formula & symmetry & functional & formation energy from the elements [eV/atom] \\
\hline
Zr$_{11}$N$_{12}$ & P-31m, #162 & r2SCAN meta-GGA & -1.62 \\
Ru$_{7}$Ti$_{4}$As$_{6}$ & Im-3m, #229 & r2SCAN meta-GGA & -0.58 \\
B$_{5}$C$_{3}$N$_{4}$ & R-3m, #166 & r2SCAN meta-GGA & -0.85 \\
Ga$_{2}$Cu$_{2}$Li$_{4}$Rb$_{4}$Se$_{5}$S$_{3}$ & C2, #5 & r2SCAN meta-GGA & -1.17 \\
Y$_{5}$Ge$_{4}$Se$_{14}$ & P1, #1 & r2SCAN+rVV10 & -1.29 \\
SnScBiO$_{6}$ & P321, #150 & r2SCAN+rVV10 & -2.07 \\
PdHf2Te2 & I4/mmm & DFT (PBEsol) & -0.63 \\
AgNb$_{3}$ & C2/m, #12 & r2SCAN meta-GGA & 0.02 \\
Ti2RuO6 & P42/mnm & r2SCAN+U & -2.58 \\
SrTeO$_{4}$ & Pbcn, #60 & r2SCAN meta-GGA & -1.96 \\
MgTa2O6 & P42/mnm & r2SCAN meta-GGA & -3.13 \\
KNi9Ge4 & I4/mcm & r2SCAN meta-GGA & -0.17 \\
Fe7MoP8Se8 & P1 & r2SCAN meta-GGA & -0.34 \\
BiGaS3 & Cm & r2SCAN+rVV10 & -0.60 \\
Be$_{3}$Cd$_{2}$Se$_{4}$S & Cmc2$_{1}$, #36 & r2SCAN+rVV10 & -0.87 \\
Ca$_{2}$P$_{2}$Se$_{6}$ & R-3, #148 & HSE06 hybrid DFT & -0.99 \\
SrCu3Al2 & Cmmm & r2SCAN meta-GGA & -0.23 \\
RuNiLa & Imma, #74 & r2SCAN meta-GGA & -0.24 \\
Ir$_{6}$Y$_{2}$Si & Fm-3m, #225 & r2SCAN meta-GGA & -0.67 \\
RbGeCl$_{3}$ & P2$_{1}$/m, #11 & r2SCAN+rVV10 & -1.56 \\
HfTi$_{2}$C$_{2}$Bi$_{2}$ & R-3m, #166 & r2SCAN meta-GGA & -0.72 \\
NbTi$_{3}$N$_{5}$ & Cmcm, #63 & r2SCAN meta-GGA & -1.56 \\
Cu$_{4}$AgI$_{5}$ & I-4, #82 & r2SCAN meta-GGA & -0.21 \\
CoCeO$_{4}$ & I4$_{1}$/a, #88 & r2SCAN+U & -2.17 \\
CuLi$_{2}$Sb & F-43m, #216 & HSE06 hybrid DFT & -0.53 \\
Ca2Ta2O7 & Fd-3m & r2SCAN+rVV10 & -3.36 \\
Cs3BS3 & R-3c & r2SCAN meta-GGA & -1.21 \\
Mo$_{3}$P$_{4}$O$_{14}$ & P-1, #2 & r2SCAN meta-GGA & -2.06 \\
Co$_{2}$UB$_{2}$ & I4/mmm, #139 & DFT (PBEsol) & -0.42 \\
Be$_{2}$CaN$_{2}$ & I4/mcm, #140 & r2SCAN meta-GGA & -1.27 \\
RbBa2PO3NF & P21/c & r2SCAN meta-GGA & -2.61 \\
SnCdAg$_{2}$Te$_{2}$Se$_{2}$ & Fmm2, #42 & r2SCAN+rVV10 & -0.29 \\